CrTaO4 (I41md) / r2SCAN+U / energy of formation -2.88 eV per atom
Zr2Be17 (R-3m) / r2SCAN meta-GGA / energy of formation -0.26 eV per atom
IrAsTe (P213) / r2SCAN meta-GGA / energy of formation -0.50 eV per atom
CdSnGeAsP (I41md) / r2SCAN+rVV10 / energy of formation -0.05 eV per atom
KNaLaNbO5 (P4/nmm) / r2SCAN meta-GGA / energy of formation -2.93 eV per atom
lutetium mercury telluride Lu2HgTe4 (Fd-3m) / r2SCAN0 / energy of formation -1.30 eV per atom
AlCrF5 (Immm) / r2SCAN+U / energy of formation -3.35 eV per atom
zirconium molybdenum nitride ZrMoN2 (P4/mmm), spin-restricted / r2SCAN meta-GGA / energy of formation -1.03 eV per atom